First-principles data

Formula & Symmetry & Case & Method & Remark & E_f [eV] \\
\hline
Pd₈In₂Bi & No. 123 & point defect V(In)⁰, 33-atom cell, from the pure elements & HSE06 hybrid DFT & doubtful: it includes the strain energy of another functional's geometry & 4.02 \\
In₃Se₄ & - & point defect V(In)⁰ (6-fold site) in a sheet, 28-atom cell, In-rich & r2SCAN meta-GGA & - & 0.65 \\
Hf₅Al₂N₃ & No. 166 & point defect V(Al)⁰, 40-atom cell, from the pure elements & r2SCAN meta-GGA & - & 3.47 \\
PtPdTeSe3 & Pc & neutral Se vacancy (site 1 of 3), 24-atom cell, from the pure elements & DFT (PBEsol) & - & 2.01 \\
V₆MoFe & No. 123 & point defect Vac(V)⁰ (site 1 of 3), 32-atom cell, from the pure elements & r2SCAN-L & doubtful: it includes the strain energy of another functional's geometry & 1.85 \\
HfNbAu & No. 129 & point defect V(Nb)⁰, 24-atom cell, from the pure elements & PET-OMAD-S (machine-learned potential) & - & 2.65 \\
InAl₄AsSb₄ & No. 160 & point defect Al(As)⁰, 70-atom cell, from the pure elements & SevenNet-l3i5 (machine-learned potential) & - & 1.99 \\
Zr₈C₃N₅ & No. 8 & point defect V(Zr)⁰ (site 3 of 8), 48-atom cell, from the pure elements & HSE06 hybrid DFT & doubtful: it includes the strain energy of another functional's geometry & 5.64 \\
LaY₂In₆ & No. 191 & point defect Y(In)⁰, 27-atom cell, from the pure elements & DFT (PBEsol) & - & 0.65 \\
Hf3TiO8 & P-43m & neutral O interstitial, 24-atom cell, from the pure elements & DFT (PBEsol) & doubtful: two programs disagree under PBEsol & 2.02 \\
In₂GaAl₃N₆ & No. 6 & point defect V(N)⁰ (site 2 of 6), 24-atom cell, from the pure elements & DFT (PBEsol) & - & 3.04 \\
Ni₆AuCu₂Sn₃ & No. 139 & point defect V(Ni)⁰ (8-fold site), 24-atom cell, from the pure elements & DFT-LDA & doubtful: it includes the strain energy of another functional's geometry & 0.60 \\
TiTa2W5 & I4/mmm & neutral W vacancy (next to 8 W), 32-atom cell, from the pure elements & r2SCAN+SOC & doubtful: it includes the strain energy of another functional's geometry & 5.12 \\
Mn₂Au₃ & No. 69 & point defect Mn(Au)⁰ (14-fold site), 30-atom cell, Mn-rich & WC & doubtful: it includes the strain energy of another functional's geometry & 0.74 \\
Cd₃ZnSe₄ & No. 215 & point defect Zn(Cd)⁰, 32-atom cell, from the pure elements & HSE06 hybrid DFT & doubtful: it includes the strain energy of another functional's geometry & -0.19 \\
Hf2RuSi2 & P4/mbm & neutral Si interstitial, 30-atom cell, from the pure elements & BLYP & doubtful: it includes the strain energy of another functional's geometry & 2.47 \\